Computed values

hydroxylated α-cristobalite SiO2(101) with 4.9 single silanols per nm², reaction O-SiMe3* + O3 → O-SiMe2(CH2-OOOH)* (oxidant's insertion; following O-H* + SiMe3(NMe2) → O-SiMe3* + HNMe2; the grafted Si is bonded to one O of the surface), 1.63 nm² surface cell; r²SCAN+rVV10; zero-point vibrational contribution to the activation energy out of the adsorbed precursor state -0.17 eV; ΔZPE of the transition state relative to the separated reactants -0.14 eV; zero-point energy correction to the adsorption energy before reaction 0.03 eV; change in the product's energy relative to the separated reactants on including ZPE 0.14 eV
otherwise uncovered silicon (001) surface with 2×1 periodicity, reaction Ga(C2H5)2* → GaC2H5* + H* + C2H4(g) (β-hydride elimination; the group's β H atom goes to a surface Si atom that is three or more bonds from its site) at the two atoms of one dimer (Si-Ga(C2H5)2 and Si-H), 2.36 nm² surface cell; r²SCAN+rVV10 (remark: the surface rearranged as it relaxed); ZPVE correction to the barrier height, referenced to the path's starting point -0.13 eV
Ge(100)-(2×1) with each dimer carrying OH on one atom and H on the other, OH always on the same side of the row, reaction O-H* + HfCl4 → O-HfCl3* + HCl (first ligand exchange), 1.28 nm² surface cell; r²SCAN+rVV10; zero-point vibrational contribution to the activation energy out of the adsorbed precursor state -0.12 eV; ΔZPE of the transition state relative to the separated reactants -0.07 eV; zero-point energy correction to the adsorption energy before reaction 0.05 eV; change in zero-point energy from the separated reactants to the separated products -0.08 eV
hydroxyl-terminated α-Al2O3(0001), 15.3 bridging OH per nm², reaction O-H* + O-Zr(NMe2)3* → (O)2Zr(NMe2)2* + HNMe2 (later ligand exchange; following O-H* + Zr(NMe2)4 → O-Zr(NMe2)3* + HNMe2; the grafted Zr is bonded to one O and two OH of the surface), 1.37 nm² surface cell; r²SCAN+rVV10; zero-point correction to the activation barrier -0.10 eV; zero-point correction to ΔE_rxn, to the separated products -0.02 eV